Simulation summary

We ran r²SCAN with HSE06 band edges on a nitrogen substitutional on sulfur (NS) in Bi₃In₄S₁₀ (space group #2) (2i site, fractional coordinates 0.37, 0.52, 0.9, growth regime where this defect forms most readily) and found that its midgap formation energy is 2.30 eV.
We ran HSE on a copper-site vacancy (VCu) in SrLuCuS₃ (space group #63) (remark: further charges may be stable) and found that its transition level ε(+/-) measured from the VBM is 0.06 eV and its transition level ε(+/-) measured down from the CBM is 2.21 eV.
We ran r²SCAN on the (11-20) surface of KCdZn2(BO3)2F (space group P-31c) (ending in O over O, from the bulk band edges) and found that its electron affinity is 3.44 eV.
When an iron substitutional on gallium (FeGa) in Sr₂GaAlSe₅ (space group #36) (growth conditions most conducive to defect formation) is calculated with r²SCAN+rVV10 with HSE06 band edges, the formation energy in the +2 charge state with the Fermi level at the valence band maximum is 0.83 eV, the formation energy in the +1 charge state with the Fermi level at the valence band maximum is 0.39 eV, the formation energy in the 0 charge state with the Fermi level at the valence band maximum is 0.36 eV, the formation energy in the -1 charge state with the Fermi level at the valence band maximum is 1.80 eV and the formation energy in the -2 charge state with the Fermi level at the valence band maximum is 4.48 eV.